Simulation summary

free-standing (110) film of 10 cation layers cut from zinc blende (F-43m) GaN, bare slab, Miller indices for a 4.5 × 4.5 × 4.5 Å cell by r2SCAN+rVV10 (remark: not checked against measurements) => mean d(M–N_3c) at the surface 1.88 angstrom, mean QTAIM charge of surface N with 3 nearest-neighbour cations -1.52 e
a free-standing (110) film of 8 cation layers cut from polar orthorhombic (Pca21) Hf0.5Zr0.5O2, polar axis c, Hf and Zr in alternate planes, with 1 × (3 O replaced by 2 N) on each face per 37 Å² cell by r2SCAN+rVV10 (remark: not checked against measurements) => mean bond distance from N to its 3 nearest-neighbor cations at the surface where the vacuum level is higher 2.14 angstrom, mean Bader charge on N atoms coordinated to 3 cations on the higher-vacuum-level face -1.77 e, mean bond distance from O to its 3 nearest-neighbor cations at the surface where the vacuum level is higher 2.11 angstrom, mean Bader charge on O atoms coordinated to 3 cations on the higher-vacuum-level face -1.32 e